Computed values

Q: What does r2SCAN+rVV10 give for w-GaN with Mg at 12.5% of the metal sites and charge-balancing vacancies at 4.17% of the N sites (fully relaxed, single Ga42Mg6N46 SQS)?
A: The mean atomic charge of Ga from Bader analysis is 1.65 e, the mean atomic charge of Mg from Bader analysis is 1.67 e and the mean atomic charge of N from Bader analysis is -1.72 e.

Task: estimate the transition-state theory on r2SCAN+rVV10 result for one NH3 molecule in a-SiC:H with 42 at.% H (modeled as Si40C44H60) (one cell, at the bottleneck, ring composition Si9C9, d(center–nearest atom, pristine glass) = 1.17 Å, contact d_min = 1.51 Å (H···H)) (remark: not checked against measurements; the glass is a bond-switching model; a lower path may be missing; uncertain by an order of magnitude or more; a real film may be far more permeable).
Answer: log10 P at 25 °C for that cell (dilute-gas permeability P in mol/(m·s·Pa)) -46.1, log10 P at 200 °C for that cell (dilute-gas permeability P in mol/(m·s·Pa)) -34.9 and log10 P at 400 °C for that cell (dilute-gas permeability P in mol/(m·s·Pa)) -29.2

Q: What does r2SCAN+rVV10 on rescaled rev-vdW-DF2 geometries give for In substituting for one Ta atom at a depth of 3.3 Å in Si-terminated TaSi2(10-12) (remark: the same calculation in rev-vdW-DF2 missed its lab check on pure metals)?
A: The ΔE for host + InH3(g) → host with In in place of one Ta + 3/2 H2(g) + Ta(s) is 2.13 eV and the ΔE_seg (this site minus the equivalent site at 4.2 Å depth) is -0.50 eV.

Q: What does r2SCAN-D4//ωB97X-D3(BJ) give for the gas-phase dissociative ionization e⁻ + GeMe3(OiPr) → GeMe2(OiPr)⁺ + CH3 + 2 e⁻ (remark: not checked against measurements)?
A: The thermodynamic threshold (T = 0 K) is 9.35 eV.

Task: estimate the LAK result for orthorhombic Cu2GeSe3 (geometry optimized at the r²SCAN level, axis convention a < c < b) (remark: its Fermi surface is small, so slight doping could change this greatly; it has a gap, or nearly one, in some functional, so may be no metal).
Answer: areal ballistic conductance for transport normal to the (001) plane 0.0351 ×10¹⁵ S/m², areal ballistic conductance for transport normal to the (100) plane 0.0641 ×10¹⁵ S/m², areal ballistic conductance for transport normal to the (010) plane 0.0217 ×10¹⁵ S/m², areal ballistic conductance for transport normal to the (110) plane 0.0615 ×10¹⁵ S/m², areal ballistic conductance for transport normal to the (101) plane 0.0567 ×10¹⁵ S/m² and areal ballistic conductance for transport normal to the (011) plane 0.0338 ×10¹⁵ S/m²

Q: What does B2GP-PLYP-D3(BJ)//ωB97X-D3(BJ) give for the gas-phase dissociative ionization e⁻ + SiH3(hmds) → SiH3 + hmds⁺ (rearranged) + 2 e⁻ (hmds: bis(trimethylsilyl)amido) (remark: not checked against measurements)?
A: The thermodynamic threshold (T = 0 K) is 10.16 eV.

Task: estimate the ωB97X-D3(BJ) result for TaBr5 + SiCl4 → TaBr4Cl + SiBrCl3 (gas-phase ligand exchange).
Answer: entropy of activation at 298 K and 1 bar (singlet pathway, from separated reactants) -176.3 J/(mol K) and zero-point energy correction to the activation enthalpy from separated reactants (singlet pathway) 1.6 kJ/mol

Q: What does DFT (PBEsol) give for anti-site disordering in NbSi2 [P6_222] (S_LRO = 0.76, versus 1 for the ordered crystal and 0 for random site occupancy)?
A: The rms displacement u_rms of atoms from their lattice sites is 0.27 Å and the largest principal strain against the perfect crystal at equal volume (in any cell, uncertain by up to 2 points) is 0.9 %.